ordered AlSb0.5As0.5 (#115), substitutional O on the As site, ordered alloy, elemental reference states for all atomic chemical potentials; r2SCAN+rVV10 with HSE06 band edges (remark: not checked against measurements); defect formation energy E^f for a mid-gap Fermi level: -1.25 eV; equilibrium charge state for a mid-gap Fermi level: 1 e
clean (110) surface of molybdenum, C atom (bonded to 3 H and C; one of 6 alike) of intact adsorbed W(NtBu)2(NMe2)2, areal coverage of 0.65 per square nanometer; r2SCAN ΔSCF on r2SCAN+rVV10 geometries (remark: its lab check passed, but had no case like this; partly dissociated, with a bond stretched by over 18%; at best metastable, as a reacted form is lower); C 1s BE (vs. EF, one-point calibration to experiment): 284.44 eV
2H-tungsten(IV) selenide, substitutional Ta on the W site paired with substitutional Cl on the Se site, 2H polytype, at the measured lattice, charge 0, atom: Se with 2 W at 2.53 Å and 1 Ta at 2.56 Å, 2.6 Å from the defect; HSE06 ΔSCF on r2SCAN geometries (remark: such values missed their lab check, which had only other elements); change in selenium 3d binding energy from its perfect-crystal value: -0.22 eV
the gas-phase dissociation CrO2(OiPr)2⁻ → CrO(OiPr)2⁻ + O; ωB97M-V//ωB97X-D3(BJ) (remark: not checked against measurements; the double hybrid and the other functionals disagree); 0 K dissociation energy: 5.09 eV
a shorted capacitor of wurtzite Zn0.67Mg0.33O (0001) between C-ended TaC(111) electrodes, 8 cation planes thick, ordered alloy with zigzag chains of the rarer cation, rock-salt TaC strained to fit the film, abrupt single-domain model, at the interface that the polarization points toward; r2SCAN+rVV10 (remark: not checked against measurements); surface density of contacts between the film's Zn and the electrode's Ta: 14.7 per nm²; length of the shortest contact between zinc in the film and tantalum in the electrode: 3.49 Å; average Zn(film)–Ta(electrode) bond length: 3.49 Å; surface density of contacts between the film's Mg and the electrode's Ta: 11.0 per nm²; length of the shortest contact between magnesium in the film and tantalum in the electrode: 3.58 Å; average Mg(film)–Ta(electrode) bond length: 3.60 Å
amorphous In-Ga-Zn oxide (In:Ga:Zn = 2:3:1), Ga atom (neighbours O at 1.82, 1.91 and 1.92 Å; H at 1.61 Å; nearest metal Ga at 2.87 Å; 1.62 Å from the defect) at an O vacancy holding one H (charge +1; as H on metal; the missing O was bonded to 2 Ga and 1 Zn; nearest metals Ga at 1.7 Å, Ga at 1.7 Å, Zn at 2.6 Å, Ga at 3.5 Å and Zn at 3.5 Å); HSE06 on r2SCAN geometries (remark: such values missed their lab check; a learned potential made the glass; includes a lasting rearrangement of the glass); quadrupole interaction constant C_Q of the ⁷¹Ga nucleus: -16.8 MHz; η (EFG): 0.83
Ta2N (P-31m), V migration by the vacancy mechanism, on Ta's site, paired with a vacancy of Ta, rich limits set by the pure elements or spontaneous vacancies, ignoring other compounds; optB86b-vdW on r2SCAN geometries (remark: the same calculation in r2SCAN missed its lab check; diffusion in real samples may be far faster); activation energy of diffusion with equilibrium vacancies, Ta-rich: 5.94 eV; activation energy of diffusion with equilibrium vacancies, N-rich: 4.40 eV
O-site Cl dopant in amorphous InGaZnO (In/Ga/Zn = 1/1/2), avg. over sites; HSE06 (relaxed in HSE06) (remark: a learned potential made the glass; not checked against measurements; the sites that gave a value needn't be typical); Fermi level, counted upwards from the conduction band minimum, at which the ion takes two electrons and parts into a neutral O vacancy and a distant ion (charge +1): 0.31 eV
B-site-doped BP (F-43m) with 6.7×10²⁰ Cd atoms per cm³ (1.56% of that sublattice), periodically doped with neutral impurities, r2SCAN cell parameters from before doping, excluding SOC; r²SCAN (remark: not checked against measurements; its carriers are neither clearly free nor bound); ΔE_CBM (doped minus undoped, host cores aligned): 0.034 eV; Bloch spectral weight of the CB edge: 96 %; Cd contribution to the conduction band minimum: 1.1 %
gas-phase abstraction ScCp2Cl + H → ScCp2 + HCl; ωB97X-D3(BJ); entropy of the doublet transition state relative to the separated reactants at 298 K and 1 bar: -86.3 J/(mol K); ZPE(TS) − ΣZPE(isolated reactants) for the doublet path: 12.2 kJ/mol
A-lanthanum sesquioxide, substitutional Si on the La site, 0 charge state, S = 1/2, symmetry close to Cs; r2SCAN on HSE06 geometries (remark: this charge is never the stable one; probably depends on the cell's size); integrated spin density summed over all La sites: 0.56 electrons; integrated spin density summed over all O sites: 0.43 electrons; integrated spin density summed over all Si sites: 0.00 electrons
Pt (platinum) (#225), (110)[1-10] shear loading, all other σij = 0; GGA-PBEsol (remark: sensitive to the electronic smearing; past the first instability in r2SCAN); shear stress (true) at 24.5% applied shear strain: 4.47 GPa
ZnS (P63mc), wurtzite structure, in tension along [10-10], other stresses relaxed; r²SCAN (remark: on a k-mesh that may miss the band edges); calculated Eg at 12.5% strain in tension: 2.07 eV; calculated Eg at 15% strain in tension: 1.93 eV; calculated Eg at 15.4% strain in tension: 1.92 eV; calculated Eg at 15.8% strain in tension: 1.91 eV; calculated Eg at 17.5% strain in tension: 1.89 eV; calculated Eg at 20% strain in tension: 2.33 eV
beta-gallium sesquioxide (#12), substitutional N on the O site paired with substitutional Mg on the Ga site, charge 0, on the O site with 3 Ga at 1.84 to 1.94 Å and the Ga site with 6 O at 1.94 to 2.07 Å, atom: Mg with 5 O at 2.00 to 2.13 Å and 1 N at 2.12 Å, part of the defect; HSE06 ΔSCF on r2SCAN geometries (remark: such values missed their lab check, which had only other elements; the frozen core may make Mg's shifts 10 to 20% too large); Mg 2p BE shift referenced to the magnesium-on-gallium defect with charge -1: 0.24 eV
the reaction WO2Cl2* + AlH2* → AlH2Cl* + WO2Cl* on W(110); rev-vdW-DF2 (remark: an earlier saddle may be higher); length of the breaking W-Cl bond in the transition state: 3.82 Å; dTS(Cl-Al), forming bond: 2.48 Å; magnitude of the TS imaginary frequency with the slab atoms held fixed: 72 cm-1; Bader charge on the adsorbate in the transition state (net): -1.38 e; ZPVE correction to the forward barrier height: 0.01 eV
bare m-ZrO2(001), etch step *Zr + *OH + HCl(g) → *Zr-Cl + H2O(g) (HCl turning OH into H2O; once the site has reacted with 1 HCl), periodic slab with a lateral area of 1.07 nm²; RPBE//r2SCAN+rVV10 (remark: not checked against measurements; a lower path may exist; the reference surface relaxed to a lower form; the surface is metastable, as it has a lower form); ETS − E_intermediate: 0.46 eV; transition-state energy relative to the separated reactants: 0.22 eV; activation energy Ea of the reverse reaction from an intermediate: 0.39 eV